Computed values

[GGA-PBEsol] monoclinic Nb₄Ta₂AsP₅ in Cm, neutral antisite Nb on the Ta sublattice (Nb_Ta) (site 2 of 2), 36-atom cell, from the pure elements (remark: doubtful: it includes the strain energy of another functional's geometry): formation energy = -0.17 eV